Simulation summary

| Formula | Space group | Method | Result |
|---|---|---|---|
| U2H2IBr3 | P3m1 | r2SCAN+rVV10 | avg. Bader charge (U) 1.88 e; avg. Bader charge (H) -0.61 e; avg. Bader charge (I) -0.57 e; avg. Bader charge (Br) -0.66 e |
| Sb(0001)/Mo2C(101) stack | - | r2SCAN+rVV10 | work of separation 1.55 J/m^2; work of adhesion (capped at twice the metal surface energy) 0.60 J/m^2; θ_c 0 deg |